Computed values

| formula | symmetry | system | functional | result |
|---|---|---|---|---|
| indium selenide (In₃Se) | R3̄m, #166 | - | r2SCAN+rVV10 | magnetic moment 0.00 μB/atom |
| Y-Ga compound Y₅Ga₃ | P6₃/mcm, #193 | (112̄2) surface plane | r2SCAN | surface energy 1.08 J/m2 |